Calculated properties

Crystal & System & Theory & Bader charge of O (one atom 3.9 Å from the defect's centre, the higher in value of 2 sorts there) [e] & Bader charge of O (one atom 4.3 Å from the defect's centre) [e] \\
\hline
baddeleyite-type hafnium(IV) oxide & Al–Ca defect pair (Al$_{\mathrm{Hf}}$–Ca$_{\mathrm{Hf}}$), q = -3 & r2SCAN & -1.35 & -1.35 \\